DFT results

compound & symmetry & theory & remark & result \\
\hline
Ca$_{3}$Mg$_{6}$Sb$_{2}$PAs$_{3}$ & P31m & r2SCAN & - & hole mass (harmonic mean over directions) 0.296 m_e; energy of mixing from CaMg2PAs and CaMg2SbAs in the P3m1 structure 3.882 meV/atom \\
ordered AlP$_{0.4}$As$_{0.6}$ & Imm2 & mBEEF & - & hole mass (harmonic mean over directions) 0.425 m_e \\
ordered MgAs$_{0.75}$P$_{1.25}$ & P1 & vdW-DF-cx & - & hole mass (harmonic mean over directions) 0.834 m_e \\
CsKO & C2/m & GAM & doubtful & hole mass (harmonic mean over directions) 4.556 m_e \\